Computed values

Crystal & Method & Work of separation W$_{sep}$ [J/m²] & Shortest distance across the interface [Å] & ΔΦ (film relative to the substrate) [eV] \\
\hline
cubic Na(100) grown on tetragonal NbRu(101) & r2SCAN+rVV10 & 1.40 & 2.79 & -1.81 \\